DFT results

Task: estimate the RPBE//r²SCAN+rVV10 result for the etch step (*Si)3Si(NH2) + HCl(g) → (*Si)2SiCl(NH2) + *SiH (HCl breaking the Si-Si back bond) on H/Si(111) at a coverage of one H on every top-layer Si atom (periodic slab with a lateral area of 1.15 nm²) (remark: r2SCAN+rVV10 missed its lab check on barriers; a lower path may exist).
Answer: forward barrier from the adsorbed state 1.92 eV, E_TS (relative to separated reactants) 1.83 eV and reverse activation energy 1.15 eV

Task: estimate the rev-vdW-DF2//r²SCAN+rVV10 result for the etch step HF(g) → F (on 3 Cu) + H (on 3 Cu) (HF breaking its H-F bond) on pristine Cu(111) surface (lateral cell area of 0.88 nm²) (remark: not checked against measurements).
Answer: activation energy E_a, referenced to the adsorbed state 0.88 eV, E_TS relative to the separated reactants 0.74 eV and reverse activation energy 1.01 eV

Q: What does optB88-vdW//r²SCAN+rVV10 give for the reaction TaCl5 → TaCl4* + Cl* on pristine Ru(0001) (lateral cell area: 1.01 nm²) (remark: r2SCAN+rVV10 missed its lab check on barriers)?
A: The activation energy E_a referenced to the adsorbed state is 0.13 eV and the apparent activation energy relative to the separated reactants is -3.22 eV.

Task: estimate the rev-vdW-DF2//r²SCAN+rVV10 result for the reaction N-MoF5* + NH3 → N-MoF4(NH2)* + HF (co-reactant's ligand exchange; following N-H* + MoF6 → N-MoF5* + HF; the grafted Mo is bonded to one N of the surface; one surface proton has also moved) on NH2/NH-terminated β-Si3N4(0001) (6.0 NH2 nm⁻², 6.0 NH nm⁻²) (1.50 nm² slab cell) (remark: r2SCAN+rVV10 missed its lab check on barriers; the saddle may be that of another motion).
Answer: E_a (relative to the adsorbed state) 0.66 eV, TS energy vs. separated reactants 0.23 eV, E_a,rev (from adsorbed products) 0.16 eV and overall energy barrier including desorption (largest rise from any state to a later one) 1.03 eV

Q: What does rev-vdW-DF2//r²SCAN+rVV10 give for the etch step *AlF + *F → AlF2(g) (the Al is an adatom, and takes F from the terrace) on F-covered RuAl(110) (1.0 F/nm² on the terrace) (lateral cell area of 1.00 nm²) (remark: not checked against measurements; its electronic state is in doubt; r2SCAN+rVV10's magnetism here may be an artefact)?
A: The forward activation energy is 0.00 eV and the reverse activation barrier relative to the adsorbed products is 0.46 eV.

Task: estimate the rev-vdW-DF2//r²SCAN+rVV10 result for the reaction AsH3(g) → AsH2* + H* (dissociative adsorption) at the two atoms of one dimer (bare Si and bare Si) on clean Si(001)-2×1, with one Ge atom just under the site (2.36 nm² cell) (remark: r2SCAN+rVV10 missed its lab check on barriers).
Answer: E_a (relative to the adsorbed state) 0.57 eV, TS energy vs. separated reactants -0.31 eV and reverse activation energy 1.98 eV

Task: estimate the rev-vdW-DF2//r²SCAN+rVV10 result for the reaction Cl* + H* → HCl(g) (recombinative desorption) at the two atoms of one dimer (Si-Cl and C-H) on otherwise H-covered Si(001)-2×1 (2.36 nm² cell) (remark: r2SCAN+rVV10 missed its lab check on barriers; a lower path may exist).
Answer: activation energy barrier (E_a) 2.72 eV, E_a,rev (from adsorbed products) 0.11 eV and overall energy barrier including desorption (largest rise from any state to a later one) 3.00 eV

Task: estimate the HSE06-D3(BJ)//r²SCAN+rVV10 with a ωB97M-V cluster correction result for the etch step (*O)3Ti(OH) + HF(g) → (*O)3TiF + H2O(g) (HF replacing OH; Ti in place of the reacting Si atom) on α-cristobalite SiO2(101) with 4.9 single silanols per nm² (1.63 nm² cell) (remark: r2SCAN+rVV10 missed its lab check on barriers; a higher saddle may lie on the way; the saddle covers only a later part of the step).
Answer: E_act (measured from the beginning of the reaction pathway) 0.11 eV, E_TS (relative to separated reactants) -0.91 eV and overall energy barrier (largest increase from any state to a subsequent one, including desorption) 0.68 eV

Q: What does rev-vdW-DF2 on r²SCAN+rVV10 geometries give for the reaction Si-O + H2O → Si-OH + H-O of one molecule with one Si-O bond in glassy ZrSiO4 (for cleavage of one 1.62 Å bond chosen for its low final-state energy, with attack on Si bound to 4 O and the leaving O bridging 1 Si and 2 Zr at 90° and 171° to the cleaved bond) (remark: barely checked against measurements; a learned potential made the glass; other bonds change too; probably about 0.2 eV too low, to judge by coupled cluster on molecules; the search is unsure in glasses with a metal; includes the molecule's move from another atom, where it may react more easily; the attacked bond doesn't fully break; a higher saddle may lie on the way)?
A: The barrier to reaction from the molecule's energetically most favourable state beside the bond is 0.89 eV.

Task: estimate the optB88-vdW//r²SCAN+rVV10 result for the reaction Ru(C6H6)(chd) → Ru(C6H6)* + chd* (Ru(C6H6)(chd) = (benzene)(1,3-cyclohexadiene)ruthenium) on pristine Mo(110) (lateral cell area: 1.12 nm²) (remark: r2SCAN+rVV10 missed its lab check on barriers; crowded by its periodic images; from a constrained structure, not a true saddle; the adsorbed molecule has a nearly broken bond).
Answer: activation energy E_a referenced to the adsorbed state 1.08 eV

Q: What does rev-vdW-DF2//r²SCAN+rVV10 give for the reaction MoOF4 → MoOF3* + F* at a full inhibitor layer of acetic acid (bound by AcOH → C2H3O2* + ½ H2; 5.6 per nm²) on TiN(100) (clean surface) (lateral cell area: 1.78 nm²) (remark: not checked against measurements; from a constrained structure, not a true saddle; its electronic state is in doubt; the adsorbed precursor is ionized, so this holds only at about one per cell; the inhibitors move aside, over an unknown barrier)?
A: The activation energy E_a referenced to the adsorbed state is 1.28 eV.

Task: estimate the r²SCAN+rVV10 result for the reaction N-H* + SiH3(NiPr2) → N-SiH3* + HNiPr2 (first ligand exchange) on AlN(10-10) with NH2 on every surface Al and H on every surface N, one per atom (0.93 nm² slab cell) (remark: this method missed its lab check on barriers; a higher saddle may lie on the way).
Answer: E_a (relative to the adsorbed state) 0.82 eV, TS energy vs. separated reactants 0.27 eV, E_a,rev (from adsorbed products) 0.80 eV and overall energy barrier including desorption (largest rise from any state to a later one) 0.82 eV

Q: What does rev-vdW-DF2//r²SCAN+rVV10 give for the reaction W(CO)6 → W(CO)5* + CO* (dissociative adsorption) on pristine W(110) surface (1.13 nm² slab cell) (remark: r2SCAN+rVV10 missed its lab check on barriers; a barrierless path may exist; a higher saddle may lie on the way; a lower path may exist; the saddle covers only a later part of the step)?
A: The ΔE‡ (from the start of the path) is 0.23 eV, the TS energy vs. separated reactants is -4.54 eV and the reverse activation energy is 0.56 eV.

Q: What does rev-vdW-DF2//r²SCAN+rVV10 give for the reaction NH3(g) → NH2* + H* (dissociative adsorption; NH2 goes to the Ga atom and H to the N atom) at two bonded surface atoms (bare Ga and bare N) on In0.25Ga0.75N(10-10) clean surface (1.39 nm² slab cell) (remark: r2SCAN+rVV10 missed its lab check on barriers; one random arrangement of the alloy)?
A: The E_a (relative to the adsorbed state) is 0.84 eV, the TS energy vs. separated reactants is -0.64 eV and the reverse activation energy is 1.17 eV.

Q: What does r²SCAN+rVV10 give for the reaction AlMe2(OiPr) → AlMe(OiPr)* + Me* (AlMe2(OiPr) = isopropoxodimethylaluminium) on Cu2O(100) with 5.6 bridging OH per nm² (a model of copper's native oxide) (1.43 nm² cell) (remark: this method missed its lab check on barriers; includes a rearrangement of the surface)?
A: The activation energy E_a referenced to the adsorbed state is 1.08 eV.

Task: estimate the RPBE//r²SCAN+rVV10 result for the reaction O-H* + AlCl3 → O-AlCl2* + HCl (first ligand exchange) on hydroxylated monoclinic HfO2(-111), with 2.3 terminal OH and 2.3 bridging OH per nm² (1.31 nm² cell) (remark: r2SCAN+rVV10 missed its lab check on barriers; other bonds change too; the saddle covers only part of the step; the saddle may be that of another motion).
Answer: activation barrier (from the start of the path) 0.02 eV, energy of the transition state with respect to the infinitely separated reactants -0.55 eV and overall energy barrier including desorption (largest rise from any state to a subsequent one) 0.84 eV